Simulation summary

Calculations on a Ta_Ru center in RuAl (Pm-3m) with RPBE on r2SCAN geometries (remark: not checked against measurements) yield a solution energy of Ta relative to bulk Ta and bulk Ru of 0.59 eV.
With RPBE on r2SCAN geometries, we obtain for Mn on Zr's site in ZrN (Fm-3m) (rich limits set by the pure elements or spontaneous vacancies, ignoring other compounds) (remark: not checked against measurements) a heat of solution of bulk manganese at the Zr-rich limit of 2.45 eV and a heat of solution of bulk manganese at the N-rich limit of 0.48 eV.
Calculations on one HF molecule in carbon-doped oxide (SiCOH) with two CH3 for every three Si (amorphous Si27C18O45H54 model) (lowest-energy site in one cell, centered 2.12 Å from the nearest atom of the pristine glass, shortest contact H–O 1.59 Å) with r2SCAN+rVV10 (remark: not checked against measurements; the glass is a bond-switching model) yield a gas insertion energy E_ins (w.r.t. the free gas, negative for binding) of -0.53 eV and a zero-point energy correction to the solution energy of 0.08 eV.
Calculations on a Mo_i center in Ti2AlN (P63/mmc) with optB86b-vdW on r2SCAN geometries (remark: not checked against measurements; it pushes an atom of Al off its site) yield a solution energy of Mo relative to bulk Mo of 3.29 eV.
Calculations on interstitial K in amorphous WO3 (charge q = +1, E_F − E_VBM = E_g/2, mean of the per-cell minimum-energy sites) with r2SCAN meta-GGA (remark: not checked against measurements; a learned potential made the glass) yield a solution energy referenced to bulk K of -5.11 eV and a dissolution energy with respect to a free K atom of -5.95 eV.
Calculations on one CO molecule in Si30C10O55H30 model of organosilicate glass (SiCOH) with a methyl-to-silicon ratio of 1:3 (lowest-energy site in one cell, centered 2.81 Å from the nearest atom of the pristine glass, shortest contact C–H 2.87 Å) with r2SCAN on r2SCAN+rVV10 geometries (remark: not checked against measurements; the glass is a bond-switching model) yield a gas insertion energy E_ins (w.r.t. the free gas, negative for binding) of -0.07 eV.
With RPBE on rescaled r2SCAN geometries, we obtain for C bound to the N vacancy in Ti2N (P42/mnm) (6-fold Ti-coordinated C, relative to the defect-free host, chemical potentials of diamond and pure N) (remark: not checked against measurements) an energy of solution ΔE_sol (ZPE not included) of 1.38 eV.
With r2SCAN meta-GGA, we obtain for an extra magnesium atom in amorphous hydrogenated silicon carbide (a-SiC:H) with H content of 42% (charge q = +1, E_F − E_VBM = E_g/2, mean of the per-cell minimum-energy sites) (remark: not checked against measurements; the glass is a bond-switching model; charge or spin leaves the guest in some cells) a solution energy referenced to bulk Mg of 2.06 eV and a dissolution energy with respect to a free Mg atom of 0.35 eV.
Calculations on one Ar atom in amorphous Si-O-C network in which 9% of the atoms are C and none are H (model stoichiometry Si42C10O64) (lowest-energy site in one cell, centered 3.45 Å from the nearest atom of the pristine glass, shortest contact Ar–O 3.45 Å) with r2SCAN+rVV10 (remark: not checked against measurements; the glass is a bond-switching model) yield a gas insertion energy E_ins (w.r.t. the free gas, negative for binding) of -0.29 eV and a zero-point energy correction to the solution energy of 0.01 eV.
With r2SCAN+rVV10, we obtain for one Ne atom in low-density a-SiO2 (lowest-energy site in one cell, centered 2.91 Å from the nearest atom of the pristine glass, shortest contact Ne–O 2.93 Å) (remark: not checked against measurements; the glass is a bond-switching model) a gas insertion energy E_ins (w.r.t. the free gas, negative for binding) of -0.15 eV and a zero-point energy correction to the solution energy of 0.01 eV.
Calculations on interstitial Mo in amorphous Si4O5N2 (charge q = +2, E_F − E_VBM = E_g/2, mean of the per-cell minimum-energy sites) with r2SCAN+rVV10 on r2SCAN geometries (remark: not checked against measurements; a learned potential made the glass) yield a solution energy referenced to bulk Mo of 4.48 eV and a dissolution energy with respect to a free Mo atom of -1.51 eV.
Calculations on a C_i center in CoSi (P213) (minimum-energy position, for CH4 decomposing to dissolved C and free H2) with r2SCAN+rVV10 on rescaled r2SCAN geometries (remark: not checked against measurements) yield an energy of solution ΔE_sol (ZPE not included) of 5.68 eV and a dissolution energy with r2SCAN zero-point correction of 5.15 eV.
Calculations on interstitial Mo in amorphous HfAl2O5 (charge q = +4, E_F − E_VBM = E_g/2, mean of the per-cell minimum-energy sites) with DD-PBE0 on r2SCAN geometries (remark: not checked against measurements; a learned potential made the glass; the glass settled further in some cells; this method may prefer other sites) yield a dissolution energy with respect to a free Mo atom of -3.58 eV.
Calculations on a Mg_Ta center in TaSi2 (P6222) with PBEsol on r2SCAN geometries (remark: not checked against measurements) yield a solution energy of Mg relative to bulk Mg and bulk Ta of 2.64 eV.
Calculations on one Ar atom in Al2O3 (amorphous) (lowest-energy site in one cell, centered 2.48 Å from the nearest atom of the pristine glass, shortest contact Ar–O 2.66 Å) with r2SCAN on r2SCAN+rVV10 geometries (remark: not checked against measurements; a learned potential made the glass; bonds of the glass change; counted from a lower form of the glass) yield a gas insertion energy E_ins (w.r.t. the free gas, negative for binding) of 1.66 eV.
Calculations on one H2 molecule in a-SiO2 with OH:Si = 1:6 (Si36O75H6 cell) (lowest-energy site in one cell, centered 3.14 Å from the nearest atom of the pristine glass, shortest contact H–O 2.93 Å) with PBE0-D3(BJ) on r2SCAN+rVV10 geometries (remark: not checked against measurements; the glass is a bond-switching model) yield a gas insertion energy E_ins (w.r.t. the free gas, negative for binding) of -0.16 eV.
With r2SCAN meta-GGA, we obtain for a B_i center in TiAl3 (I4/mmm) (lowest-energy site, B coordinated by 5 Al and 1 Ti, referenced to α-rhombohedral B) (remark: not checked against measurements) an energy of solution ΔE_sol (ZPE not included) of 0.93 eV.
Calculations on a Cu_C center in NbC (Fm-3m) with PBEsol on r2SCAN geometries (remark: not checked against measurements; the ideal crystal is unstable in this method) yield a heat of solution of copper (references: bulk Cu, diamond-phase carbon) of 2.41 eV.
With r2SCAN meta-GGA, we obtain for interstitial Cu in amorphous MoN (starting positions at the largest voids, after relaxation, mean over sites) (remark: not checked against measurements; a learned potential made the glass) a solution energy referenced to bulk Cu of 0.94 eV.
With rev-vdW-DF2 on r2SCAN+rVV10 geometries, we obtain for one triplet O2 molecule in amorphous SiBCN with 8 at.% H (Si28B24N54C8H10 model) (lowest-energy site in one cell, centered 3 Å from the nearest atom of the pristine glass, shortest contact O–H 2.60 Å) (remark: not checked against measurements; the glass is a bond-switching model; the search can miss sites where the gas takes an electron or reacts) a gas insertion energy E_ins (w.r.t. the free gas, negative for binding) of -0.34 eV.
With PBE0-D3(BJ) on r2SCAN+rVV10 geometries, we obtain for one NO molecule in Si32P4O74 model of phosphosilicate glass with one phosphorus atom per eight silicon atoms (lowest-energy site in one cell, centered 2.89 Å from the nearest atom of the pristine glass, shortest contact N–O 2.70 Å) (remark: not checked against measurements; the glass is a bond-switching model; the search can miss sites where the gas takes an electron or reacts) a gas insertion energy E_ins (w.r.t. the free gas, negative for binding) of -0.23 eV.
With PBEsol on r2SCAN geometries, we obtain for an extra Ru atom in amorphous Ta50C25N25 (relaxed from the largest voids, mean over sites) (remark: not checked against measurements; a learned potential made the glass; the glass settled further at some sites) a solution energy referenced to bulk Ru of 0.12 eV.
Calculations on an extra Ru atom in amorphous MgSiO3 (charge -1, Fermi level at mid-gap, mean over cells' lowest sites) with HSE06 on r2SCAN geometries (remark: not checked against measurements; a learned potential made the glass) yield a dissolution energy with respect to a free Ru atom of -0.52 eV.
Calculations on interstitial Ru in amorphous ZrO2 (charge q = +3, E_F − E_VBM = E_g/2, mean of the per-cell minimum-energy sites) with r2SCAN+rVV10 on r2SCAN geometries (remark: not checked against measurements; a learned potential made the glass) yield a solution energy referenced to bulk Ru of 1.64 eV and a dissolution energy with respect to a free Ru atom of -5.03 eV.
With HSE06 on r2SCAN geometries, we obtain for interstitial La in amorphous ZrO2 (charge q = +3, E_F − E_VBM = E_g/2, mean of the per-cell minimum-energy sites) (remark: not checked against measurements; a learned potential made the glass; this method may prefer other sites) a dissolution energy with respect to a free La atom of -10.43 eV.
Calculations on one H2 molecule in Al2SiO5 (amorphous) (lowest-energy site in one cell, centered 2.48 Å from the nearest atom of the pristine glass, shortest contact H–O 2.30 Å) with PBE0-D3(BJ) on r2SCAN+rVV10 geometries (remark: not checked against measurements; a learned potential made the glass; bonds of the glass change; counted from a lower form of the glass) yield a gas insertion energy E_ins (w.r.t. the free gas, negative for binding) of 0.00 eV.
Calculations on an extra Cu atom in amorphous Si3N4 (charge +1, Fermi level at mid-gap, mean over cells' lowest sites) with r2SCAN meta-GGA (remark: not checked against measurements; a learned potential made the glass; the guest binds to a flaw of the glass in some cells) yield a solution energy referenced to bulk Cu of 1.17 eV and a dissolution energy with respect to a free Cu atom of -2.72 eV.
Calculations on an Au_Si center in TiSi2 (Fddd) with optB86b-vdW on r2SCAN geometries (remark: not checked against measurements) yield a solution energy of Au relative to bulk Au and bulk Si of 1.63 eV.
Calculations on a-SiOₓ with x = 1.5 and one extra Al atom (charge q = +3, E_F − E_VBM = E_g/2, mean of the per-cell minimum-energy sites) with HSE06 on r2SCAN geometries (remark: not checked against measurements; the glass is a bond-switching model) yield a dissolution energy with respect to a free Al atom of 2.21 eV.
Calculations on a Sn_i center in Ti5Si3 (P63/mcm) with PBEsol on r2SCAN geometries (remark: not checked against measurements; it pushes an atom of Si off its site) yield a solution energy of Sn relative to bulk Sn of 0.85 eV.
Calculations on a Ni_i center in TiC (Fm-3m) with r2SCAN meta-GGA (remark: not checked against measurements) yield a solution energy of Ni relative to bulk Ni of 4.93 eV.
With r2SCAN meta-GGA, we obtain for a single Sn impurity atom in amorphous BN with sp² bonding (charge q = +2, E_F − E_VBM = E_g/2, mean of the per-cell minimum-energy sites) (remark: not checked against measurements; the glass is a bond-switching model; the glass settled further in some cells) a solution energy referenced to bulk Sn of 1.04 eV and a dissolution energy with respect to a free Sn atom of -2.09 eV.